DFT results

1. zinc-blende Si$_{0.5}$Ge$_{0.5}$, interstitial H atom next to a Si vacancy, an ordered alloy, charge -1, spin 1, about C3v symmetry, nucleus: Ge with 4 Si at 2.40 to 2.42 Å, 4.09 Å from the atom with the most spin, mean of 6 alike: DFT-HSE06 (remark: the isotropic part lacks core polarization) ⁷³Ge hyperfine principal value A$_{1}$ (ordered by increasing magnitude) -3.78 MHz, principal HFCC A(⁷³Ge), intermediate in magnitude -3.90 MHz, ⁷³Ge A-tensor eigenvalue of largest magnitude -6.70 MHz
2. diamond-cubic germanium, divacancy, at the measured lattice, charge -1, spin 1/2, about Cs symmetry, nucleus: Ge with 3 Ge at 2.47 to 2.49 Å, 4.39 Å from the atom with the most spin: DFT-HSE06 (remark: this charge is never the stable one; may be spin-contaminated; the isotropic part lacks core polarization) ⁷³Ge hyperfine principal value A$_{1}$ (ordered by increasing magnitude) 113 MHz, principal HFCC A(⁷³Ge), intermediate in magnitude 114 MHz, ⁷³Ge A-tensor eigenvalue of largest magnitude 140 MHz